LiF in P63/mmc
functional: PBEsol
calculated bandgap: 7.58 eV
experimental value: LiF (Fm-3m): band gap 13.6 eV (direct)

Ba2 Bi2 O5 in P2_1/c
functional: HSE06
calculated bandgap: 3.10 eV

Al1 Ga2 Sb3 in I-4m2, [100] axis strained uniaxially by +3.6%
functional: HSE06
calculated bandgap: 0.80 eV

2H-SiC in P6_3mc, under biaxial strain of +1.5% in the (11-20) plane
functional: HSE06
calculated bandgap: 3.08 eV
experimental value: unstrained SiC (2H, P63mc): band gap 3.2 eV

Fe2 In3 in P-3m1
functional: HSEsol
calculated bandgap: 0.00 eV

Mg2ZrN2 in P-3m1, -1% uniaxial strain along [0001]
functional: LDA
calculated bandgap: 0.00 eV

Al1 B4 N3 P2 in Cm
functional: HSE06
calculated bandgap: 0.00 eV

ordered Mg0.75Hg0.25Te in P-43m, 8 GPa
functional: RS-DDH+SOC
calculated bandgap: 2.14 eV

Ag2 Hg1 Se4 Si1 in Pmn2_1
functional: HSE06
calculated bandgap: 1.04 eV

GdFe2Si2 in I4/mmm
functional: HSE06
remark: doubtful
calculated bandgap: 0.00 eV

Ca1 Se3 Sn2 in Immm, +2.25% [001]/[010] shear strain
functional: HSE06
remark: doubtful: the cells may differ in a second way, such as a distortion that only some of them made, so their differences needn't come from the stated change
calculated bandgap: 0.86 eV

ordered AgIn0.5Ga0.5 in P4/mmm, cell parameters taken from Mg2InGa
functional: r2SCAN+rVV10
calculated bandgap: 0.00 eV

Nb1 Ni1 in Cmcm
functional: r2SCAN
calculated bandgap: 0.00 eV

laitakarite (Bi4Se3) in R-3m, +2% biaxial strain in the (0001) plane
functional: HSE06+D3(BJ)
calculated bandgap: 0.00 eV

Cl1 N3 in Cmc2_1
functional: r2SCAN0
calculated bandgap: 4.62 eV

Cs2 Ge2 S2 Se2 Sr1 in C2/m
functional: mBJ
calculated bandgap: 1.26 eV